First-principles data

Within PBEsol, GaZnAu2Sr (No. 119) (remark: without LO-TO splitting) is found to have an ω_max(Γ) of 167 1/cm.
Within HISS, an isolated sheet of CdI2-type SiS2 (No. 164) (1 layer) is found to have a m_e* of 0.26 m_e.